Calculations on CsKCuAs [P21/m] with r2SCAN+rVV10 yield an electron effective mass of 0.40 m₀.